DFT results

Q: What does r²SCAN give for Ta2C [Pbcn]?
A: The formation energy is -0.6 eV per atom.
Measurements on Ta2C (P-3m1) find a formation enthalpy of -197.5 kJ/mol (298 K).

Q: What does r2SCAN+rVV10 give for the gold indium molybdenum selenide Au<sub>3</sub>In<sub>20</sub>MoSe<sub>32</sub> [Cm, monoclinic]?
A: The formation energy is -0.6 eV per atom.

Task: estimate the r²SCAN result for Mg<sub>2</sub>BaSi<sub>2</sub>O<sub>7</sub> [Cmcm, orthorhombic].
Answer: formation energy -3.1 eV per atom

Q: What does r²SCAN give for the lithium niobium oxide LiNb<sub>2</sub>O<sub>5</sub> [Cmcm, orthorhombic]?
A: The formation energy is -2.8 eV per atom.

Q: What does r²SCAN give for the zirconium manganese germanide ZrMnGe<sub>2</sub> [Pbam, orthorhombic] (NM calculation)?
A: The formation energy is -0.4 eV per atom.

Task: estimate the r2SCAN+rVV10 result for the terbium zirconium antimonide TbZrSb [I4/mmm, tetragonal].
Answer: formation energy -1.0 eV per atom

Q: What does r2SCAN+rVV10 give for AgPt2Se3 [P-3m1]?
A: The formation energy is -0.4 eV per atom.

Task: estimate the r²SCAN result for ordered Zr<sub>0.75</sub>Ti<sub>0.25</sub>O<sub>2</sub> [Fmm2, orthorhombic].
Answer: formation energy -3.6 eV per atom